{"compound": "S1 Sb3 Te4 Y8", "space_group": "R-3m", "method": "r2SCAN+rVV10", "NN Y–S separation [Å]": 2.83, "NN Y–Sb separation [Å]": 3.00, "NN Y–Te separation [Å]": 3.09}
{"compound": "AuNpCl6", "space_group": "P-1", "method": "r2SCAN+rVV10", "NN Au–Cl separation [Å]": 2.29, "NN Np–Cl separation [Å]": 2.47}
{"compound": "C6H6AgClN4O4", "space_group": "P-1", "method": "r2SCAN+rVV10", "NN N–H separation [Å]": 1.02, "NN C–H separation [Å]": 1.08, "NN C–N separation [Å]": 1.33, "nearest-neighbour C–C distance [Å]": 1.39, "NN O–Cl separation [Å]": 1.44, "NN Ag–N separation [Å]": 2.11}
{"compound": "La6RhIr", "space_group": "P-31c", "method": "r2SCAN", "NN La–Ir separation [Å]": 2.87, "NN La–Rh separation [Å]": 2.88}